DFT results

SrTi2Pt2 in I4/mmm, on the lattice of SrZr2Pt2 by LDA -> electronic DOS in a window of about ±0.2 eV centered on the Fermi energy 0.746 states/eV per atom
LiInGeF$_6$ in P312 by r2SCAN+SOC -> conduction-band effective mass 0.83 m₀